First-principles data

HfCuSn in P-62m
functional: PBEsol
remark: doubtful: the k-mesh, or the interpolation on it, may be too coarse
density of states within about 0.2 eV of the Fermi energy: 0.480 states/eV per atom